With r2SCAN+rVV10, we obtain for a neutral nickel-on-platinum antisite defect (next to 4 Fe, 4 Ni and 4 Pt) in orthorhombic Fe2Pt3Ni3 (F222) (32-atom host supercell) a mean density of states in a window of roughly ±0.4 eV centred on EF of 0.630 states/eV per atom, a spin polarization near the Fermi level of -58.01 %, a M_tot per cell of 41.55 Bohr magnetons and a highest spin magnetic moment among all atomic sites of 3.416 Bohr magnetons.
Calculations on a strontium-for-yttrium substitution in cubic YMnNi4 (F-43m) (sublattice concentration 1/4) with PBEsol yield a mean density of states in a window of roughly ±0.4 eV centred on EF of 0.855 states/eV per atom, a spin polarization near the Fermi level of -34.89 %, a M_tot per cell of 22.45 Bohr magnetons and a highest spin magnetic moment among all atomic sites of 3.961 Bohr magnetons.
With HSE06, we obtain for a neutral vacancy on the zinc sublattice (site 2 of 6) in monoclinic Mg3Zn8Ga (Cm) (36-atom host supercell) a mean density of states in a window of roughly ±0.4 eV centred on EF of 0.255 states/eV per atom.
With HSE12, we obtain for a neutral silver-on-nickel antisite defect in cubic ZrNi4Ag (F-43m) (24-atom host supercell) a mean density of states in a window of roughly ±0.4 eV centred on EF of 0.351 states/eV per atom.
With HSE06, we obtain for a neutral vacancy on the copper sublattice in tetragonal BaCuGa3 (I4mm) (25-atom host supercell) a mean density of states in a window of roughly ±0.4 eV centred on EF of 0.365 states/eV per atom.
Calculations on a neutral vacancy on the gold sublattice in orthorhombic Ni5AuSn2 (Ama2) (48-atom host supercell) with HSE06 yield a mean density of states in a window of roughly ±0.4 eV centred on EF of 0.396 states/eV per atom.
Calculations on Br substituting for S in 1T-NbS2 (P-3m1) (1 in 18) with r2SCAN+D3(BJ) yield a mean density of states in a window of roughly ±0.4 eV centred on EF of 0.408 states/eV per atom.
With PBEsol, we obtain for a neutral Co-on-Ni antisite in Co2PtNiAl4 (R-3m) (32-atom cell) a mean density of states in a window of roughly ±0.4 eV centred on EF of 0.506 states/eV per atom, a spin polarization near the Fermi level of -7.03 %, a M_tot per cell of 5.343 Bohr magnetons and a highest spin magnetic moment among all atomic sites of 0.671 Bohr magnetons.
Calculations on a neutral vacancy on the nickel sublattice (next to 4 Fe and 8 Pt) in monoclinic Fe2Pt4Ni3 (C2/m) (36-atom host supercell) with HSE06 yield a mean density of states in a window of roughly ±0.4 eV centred on EF of 0.331 states/eV per atom, a spin polarization near the Fermi level of -37.08 %, a M_tot per cell of 43.68 Bohr magnetons and a highest spin magnetic moment among all atomic sites of 3.667 Bohr magnetons.
With MS-B86bl, we obtain for a tantalum-for-tin substitution in L12 Ni3Sn (Pm-3m) (sublattice concentration 1/8) a mean density of states in a window of roughly ±0.4 eV centred on EF of 0.631 states/eV per atom.
Calculations on a neutral vacancy on the calcium sublattice (10-fold site) in monoclinic Ca5Ag (C2/m) (36-atom host supercell) with HSE06 yield a mean density of states in a window of roughly ±0.4 eV centred on EF of 0.826 states/eV per atom.
With r2SCAN, we obtain for triclinic Li2Ga22Ge3 (P1) (dopant pair: middle) (remark: doubtful) a mean density of states in a window of roughly ±0.4 eV centred on EF of 0.299 states/eV per atom.
With PBEsol, we obtain for a lithium-for-silicon substitution in Mn5Si3-type Y5Si3 (sublattice concentration 1/12) a mean density of states in a window of roughly ±0.4 eV centred on EF of 0.785 states/eV per atom.
With HSE06, we obtain for Si substituting for S (next to 2 Cu and 2 Ge) in Cu2GeS3 (Imm2) (1 in 15) a mean density of states in a window of roughly ±0.4 eV centred on EF of 0.122 states/eV per atom.
With PBEsol, we obtain for a neutral titanium-on-tantalum antisite defect in hexagonal Ti6TaAlC4 (P-6m2) (48-atom host supercell) a mean density of states in a window of roughly ±0.4 eV centred on EF of 0.470 states/eV per atom.
With HSE06, we obtain for tetragonal Sc9ZrIn2 (P4/mmm) a mean density of states in a window of roughly ±0.4 eV centred on EF of 0.945 states/eV per atom.
Calculations on orthorhombic Ti5NbIr6 (Immm) with r2SCAN yield a mean density of states in a window of roughly ±0.4 eV centred on EF of 0.569 states/eV per atom.
Calculations on monoclinic Cu2Pd5 (C2/m) with PBEsol yield a mean density of states in a window of roughly ±0.4 eV centred on EF of 1.207 states/eV per atom.
Calculations on a neutral silicon-on-tin antisite defect (site 1 of 2) in trigonal SnSi5 (P3m1) (36-atom host supercell) with LDA yield a mean density of states in a window of roughly ±0.4 eV centred on EF of 0.097 states/eV per atom.
With r2SCAN+rVV10, we obtain for cubic NaPt3O4 (Pm-3n) a mean density of states in a window of roughly ±0.4 eV centred on EF of 0.172 states/eV per atom.
Calculations on monoclinic La8P4Se3 (C2/m) with r2SCAN yield a mean density of states in a window of roughly ±0.4 eV centred on EF of 0.553 states/eV per atom, an isotropic shear modulus μ (Hill approximation) of 38.24 GPa, a Young's modulus (Voigt–Reuss–Hill average) of 96.38 GPa, a polycrystalline Poisson's ratio ν (Hill average) of 0.260, a polycrystalline longitudinal sound velocity of 4.638 km/s and a vt (polycrystal) of 2.640 km/s.
With TM, we obtain for cubic Mn3Fe8Si5 (Pm-3m) (remark: doubtful: the average over energy may be far from the value at the Fermi level itself, and can even change the other way) a mean density of states in a window of roughly ±0.4 eV centred on EF of 0.609 states/eV per atom.
With optB88-vdW, we obtain for a chlorine-for-sulfur substitution (site 1 of 4) in monoclinic TaSn3S8 (P2/m) (sublattice concentration 1/16) a mean density of states in a window of roughly ±0.4 eV centred on EF of 0.293 states/eV per atom.
Calculations on orthorhombic V2Mo2Ge3Si5 (Amm2) with LDA yield a mean density of states in a window of roughly ±0.4 eV centred on EF of 0.359 states/eV per atom.